Calculated properties

Calculations on N5Sc4Ti in I4/mmm with r2SCAN yield a bulk modulus K of 226 GPa. With r2SCAN, we obtain for CoGdMg2 in Cmcm (remark: the magnetic order is undecided) a maximum local magnetic moment of 7.24 μ_B, a saturation magnetisation μ_0M_s of 0.86 T, a spin polarization ratio at the Fermi energy (absolute value) of 25 % and an energy gain of the FM state over the most stable alternative spin configuration of -94 meV per magnetic atom. Calculations on Ba24Nb15O64Sb in R3m with r2SCAN yield a crystal density of 5.34 g/cm^3, a ΔE vs. competing phases of 28 meV/atom and an energy of cohesion of 6.28 eV/atom. Calculations on Al4Fe in Im-3m with r2SCAN yield a bulk modulus K of 92 GPa.